DFT results

r2SCAN predicts that nitrogen at the Σ13 (431)[-111] symmetric tilt boundary of face-centered cubic Cu (ground-state solute position, one solute per 0.98 nm² of boundary) has a solute-to-nearest-Cu distance for the N solute of 1.96 Å, an atoms-in-molecules (AIM) charge of the N solute atom of -1.22 e and a Voronoi volume of the N solute of 8.1 Å³.